Simulation summary

Formula	Symmetry	System	Functional	Remark	Result
MnCo3Fe2Ni2	P-4m2	-	LDA	not the ground state; doubtful	lowest optical phonon at the zone centre (negative if imaginary) 168.7 cm⁻¹
MoPt2Cu	I4/mmm	-	EAM (force field)	-	lowest optical phonon at the zone centre (negative if imaginary) 102.3 cm⁻¹
BaYMn4P4	P4/mmm	-	SevenNet-l3i5 (machine-learned potential)	-	lowest optical phonon at the zone centre (negative if imaginary) 70.64 cm⁻¹
ordered PbSnS0.5Se1.5	P4mm	-	r²SCAN	-	lowest optical phonon at the zone centre (negative if imaginary) -40.47 cm⁻¹
SrAgAl	P-62m	-	PET-MAD-S 1.6 (machine-learned potential)	-	lowest optical phonon at the zone centre (negative if imaginary) 51.22 cm⁻¹
C4H3BrN2	P21/c	under 2 GPa pressure	rVV10	-	lowest optical phonon at the zone centre (negative if imaginary) 29.46 cm⁻¹
HfFeHg4	F-43m	-	SevenNet-l3i5 (machine-learned potential)	-	lowest optical phonon at the zone centre (negative if imaginary) -107.2 cm⁻¹
Cs2MgClI3	Immm	-	PET-OMat-S (machine-learned potential)	-	lowest optical phonon at the zone centre (negative if imaginary) 25.76 cm⁻¹
Mg2Y3Tl	P-3m1	-	SevenNet-l3i5 (machine-learned potential)	-	lowest optical phonon at the zone centre (negative if imaginary) 57.55 cm⁻¹
Al5Sc3	Cmmm	-	PET-OMAD-S (machine-learned potential)	-	lowest optical phonon at the zone centre (negative if imaginary) 34.75 cm⁻¹
TaMo2	Fd-3m	-	PBEsol	-	lowest optical phonon at the zone centre (negative if imaginary) 109.5 cm⁻¹
PdAu2Zn2	R-3m	-	PET-OMat-S (machine-learned potential)	-	lowest optical phonon at the zone centre (negative if imaginary) 86.11 cm⁻¹
ordered WMn2Ge0.5Si0.5	P4/mmm	-	HSE06	-	lowest optical phonon at the zone centre (negative if imaginary) 134.3 cm⁻¹
AgHgPS2O2	C2	-	PBEsol	-	lowest optical phonon at the zone centre (negative if imaginary) 30.82 cm⁻¹
KNa2P	Pmmn	-	PBEsol	-	lowest optical phonon at the zone centre (negative if imaginary) 46.47 cm⁻¹
Mg2SiSe4	P-3m1	-	PBEsol	-	lowest optical phonon at the zone centre (negative if imaginary) 61.28 cm⁻¹; onset of strong absorption (10 per μm) 3.110 eV; reflectance at 589 nm 23.98 %; refractive index at 589 nm 2.916; extinction coefficient at 589 nm 0.094; refractive index at 193 nm 2.509
Zr3In2S6	C2/m	-	PET-OMAD-S (machine-learned potential)	-	lowest optical phonon at the zone centre (negative if imaginary) 47.40 cm⁻¹
RuNi2Al3	P-3m1	-	PBEsol	-	lowest optical phonon at the zone centre (negative if imaginary) 156.2 cm⁻¹
C8H7BrO2Ru	P-1	at 6 GPa	PET-MAD-S 1.6+D3(BJ) (machine-learned potential)	-	lowest optical phonon at the zone centre (negative if imaginary) 63.62 cm⁻¹
Hf2FeCo	P4/mmm	-	MACE-MPA-0 (machine-learned potential)	-	lowest optical phonon at the zone centre (negative if imaginary) 71.13 cm⁻¹
Mn3CuPtNi7	Pmmm	-	PET-OMat-S (machine-learned potential)	-	lowest optical phonon at the zone centre (negative if imaginary) 90.07 cm⁻¹
HfTi2Pd4Sb4	Ama2	-	PET-OMat-S (machine-learned potential)	-	lowest optical phonon at the zone centre (negative if imaginary) 53.14 cm⁻¹
ordered Cd0.25Hg0.5Zn0.25S	P3m1	-	AM05	-	lowest optical phonon at the zone centre (negative if imaginary) 20.24 cm⁻¹
Ag3TlGa2S6	I-4	-	PBEsol	-	lowest optical phonon at the zone centre (negative if imaginary) 29.91 cm⁻¹
La2Y2Ge2O	I4/mmm	-	r²SCAN	-	lowest optical phonon at the zone centre (negative if imaginary) 81.23 cm⁻¹
ordered Cd0.2Zn0.8Se0.2Te0.8	Imm2	-	Stillinger-Weber (force field)	-	lowest optical phonon at the zone centre (negative if imaginary) 49.32 cm⁻¹
Ba3FeTa2O9	P-3m1	-	CHGNet 0.3.0 (machine-learned potential)	-	lowest optical phonon at the zone centre (negative if imaginary) 71.14 cm⁻¹
YPd2Ge2	P4/nmm	-	PBEsol	-	lowest optical phonon at the zone centre (negative if imaginary) 53.15 cm⁻¹
Cs2LiNF6	Fm-3m	under 6 GPa pressure	PBEsol	-	lowest optical phonon at the zone centre (negative if imaginary) -320.2 cm⁻¹
Ta3W4	R3m	-	SevenNet-0 (machine-learned potential)	-	lowest optical phonon at the zone centre (negative if imaginary) 69.09 cm⁻¹
C7H7ClO4	P-1	at 2 GPa	r2SCAN+D3(BJ)	-	lowest optical phonon at the zone centre (negative if imaginary) 53.60 cm⁻¹
Nb2Co5NiAl4	I4/mmm	-	PBEsol	-	lowest optical phonon at the zone centre (negative if imaginary) 135.4 cm⁻¹